compound & symmetry & system & theory & remark & result \\
\hline
AlAuS$_{2}$ & P2/c & - & HSE06 & - & theoretical electronic band gap 1.3 eV \\
SbPTeSe$_{2}$ & Cm & - & r²SCAN+D3(BJ) & - & average volume per atom 28 A^3/atom \\
CsCa2InCl6 & R3 & - & MACE-MPA-0 (machine-learned potential) & - & second-order elastic constant C$_{44}$ 12.44 GPa; ν (Hill average) 0.314; longitudinal acoustic velocity (polycrystalline average) 3.538 km s⁻¹; aggregate shear-wave velocity V$_{S}$ 1.843 km s⁻¹; Debye temperature from elastic constants 193.6 K \\
PbPd$_{2}$Ca & Immm & - & PBEsol & - & ρ$_{calc}$ 9.860 g/cc; mean nearest-neighbour distance 2.924 Å; Pb–neighbour distance averaged over the 6 closest atoms 2.928 Å \\
VNbF$_{6}$ & I4/mmm & - & HSE06 & doubtful & theoretical electronic band gap 2.2 eV \\
SnZnKRb & P2$_{1}$/m & (001) in-plane biaxial strain of +2.4% & r2SCAN & - & lowest q = 0 optical phonon frequency ν$_{opt}$ (minus sign if imaginary) 41.60 1/cm \\
SnAg$_{2}$CuAu$_{2}$ & R3m & - & PBEsol & - & average volume per atom 20 A^3/atom \\
Pb5SnS5Se & P3m1 & +3.6% biaxial strain in the (0001) plane & PBEsol & without LO-TO splitting & maximum zone-center phonon frequency (no LO-TO splitting) 220 1/cm \\
MgTe & R$\bar{3}$m & - & rev-vdW-DF2 & without LO-TO splitting & maximum zone-center phonon frequency (no LO-TO splitting) 250 1/cm \\
TaTlF$_{6}$ & R$\bar{3}$ & - & TM & - & average volume per atom 26 A^3/atom \\
PrGaSe2 & Pm & - & PBEsol & - & magnetic moment per atom 0.5 μB/atom \\
Y2Cu2Te & P-6m2 & - & r2SCAN & - & lowest q = 0 optical phonon frequency ν$_{opt}$ (minus sign if imaginary) 68.41 1/cm \\